First-principles data

At the r2SCAN level, Co₈FeY₃ (R3̄m, rhombohedral) shows a total magnetic moment per atom of 1.09 μB per atom.